Calculated properties

Crystal & Space group & Theory & Remark & Result \\
\hline
In8Al23BiP32 & P-42m & r2SCANh & - & calculated VBM–CBM gap 1.2 eV \\
RuNiNd & Imma & r²SCAN & 4f moments left out; the magnetic order is undecided & magnetic moment 0.1 μB/atom \\